DFT results

According to LDA, NaLiHgF₆ in P312 has an average DOS within approximately ±0.2 eV of the Fermi level of 0.993 states/eV per atom. According to PBEsol+SOC, WRu in Pm3̄m has an average DOS within approximately ±0.2 eV of the Fermi level of 1.719 states/eV per atom, a highest spin magnetic moment among all atomic sites of 0.428 Bohr magnetons and a largest orbital moment magnitude on any atom of 0.033 Bohr magnetons.